Simulation summary

We ran SCAN on CaPb (space group P4/mmm, no. 123) and found that its mean atomic volume is 29.3 Å³/atom.